[r²SCAN on r²SCAN+rVV10 geometries] bare In0.5Ga0.5As(110), intact adsorbed HfCl4, coverage 0.69 per nm² (remark: the alloy is an ordered stand-in): vacuum-level shift upon adsorption (vs. the adsorbate-free surface) = 0.41 eV
[r²SCAN on r²SCAN+rVV10 geometries] (OH + H)/Ge(100)-(2×1) (one pair per dimer, all OH on one side of the row), reacted C2H4 (inserted into a surface Ge-Ge bond), 0.78 nm⁻² coverage (remark: other products may be lower): vacuum-level shift upon adsorption (vs. the adsorbate-free surface) = -0.27 eV